First-principles data

Calculations on Lu6In2N (Fm-3m) with DFT-LDA yield a density of states within about 0.2 eV of the Fermi level of 0.830 states/eV per atom.
With DFT (PBEsol), we obtain for vanadium dioxide (VO2) (Pnma) a net magnetic moment of 0.33 μB per atom.
Calculations on GaB2N2As (Fmm2) (cell parameters taken from AlB2N2As) with rev-vdW-DF2 yield a mean electron effective mass of 0.33 electron masses.
Calculations on tetracyanoethylene (C6N4) (P2_1/c) (biaxially strained by +0.8% in the (010) plane) with r²SCAN+D3(BJ) yield a longest distance from C to its first shell of neighbours of 1.418 Å and a strain normal to the (010) plane of -0.620 %.